BaRuF6 [P-1] by DFT (r2SCAN) => effective density of states for holes at T = 300 K 1.6e+21 per cm³, energy spacing ΔE between the α- and β-spin valence-band tops 0.72 eV
VOF2 [C2] by r2SCAN+U => 46 component of the elastic stiffness tensor in Voigt notation -12.4 GPa
Dy3Ir4Ge13 [Pm-3n] by DFT (r2SCAN) => formation energy from the elements -0.52 eV per atom
B2 ScRu by DFT (r2SCAN) => ⟨V_Bader⟩(Sc) 10.0 Å^3, ⟨V_Bader⟩(Ru) 22.6 Å^3
Rb8Zr6GeBr20 [Fm-3m] by r2SCAN+rVV10 => absolute value of eQV_zz/h at the zirconium nucleus 32.2 MHz, max. NQR freq. (Zr) 9.66 MHz, principal EFG component Vzz at the Ge site 0.00 ×10²¹ V/m²
Y4InTe2Se [P2/m] by r2SCAN+rVV10 => number of electrons in occupied 5s states per Te atom 1.6, centre of gravity of the occupied Te 5s states with respect to the Fermi energy -12.59 eV, number of electrons in occupied 5p states per Te atom 4.5, centre of gravity of the occupied Te 5p states with respect to the Fermi energy -4.22 eV, number of electrons in occupied 4p states per Se atom 4.6, centre of gravity of the occupied Se 4p states with respect to the Fermi energy -4.87 eV
PdReCl6 [C2/m] by r2SCAN+rVV10 shifted to the HSE06 gap => refractive index at 589 nm in a direction 10° from the b axis 2.06, refractive index for 589 nm light polarised at an angle of 22° to the a-axis 2.23, n(589 nm) at 12° from c 2.56
CaCuSbTe3 [P21/m] by hybrid DFT (HSE06) => calculated electronic band gap 1.20 eV
Mn5Fe5Si2C2 [Cmcm] by DFT (r2SCAN) => bare plasma frequency ωpl 2.42 eV, RMS Fermi velocity 2.31 ×10⁵ m/s, figure of merit ρ0λ 21.4 ×10⁻¹⁶ Ω m², lowest plasma frequency ωp 1.97 eV, maximum plasma energy ħω_p 2.83 eV, product of resistivity and electron mean free path along the most favourable axis 15.7 ×10⁻¹⁶ Ω m²
Mg8PdBi2 [C2/m] by DFT (r2SCAN) => CIELAB lightness L* 81, a* (CIELAB colour) -1, CIELAB b* -4, chroma C* 4
NbBr4 [C2/m] by r2SCAN+rVV10 => pressure coefficient of the band gap dE_g/dP -44.6 meV/GPa, calculated bandgap volume deformation potential αV 0.74 eV, calculated derivative of the smallest direct gap with respect to ln V 0.57 eV, K 16.6 GPa
Ti6FeSn2 [P-62m], 119Sn Mössbauer resonance by DFT (r2SCAN) => isomer shift at Sn nuclei (CaSnO3 or SnO2 standard) 1.73 mm/s, ΔEQ(Sn) -1.58 mm/s, principal EFG component Vzz at the Sn site 19.1 ×10²¹ V/m², Sn-site field-gradient asymmetry parameter 0.01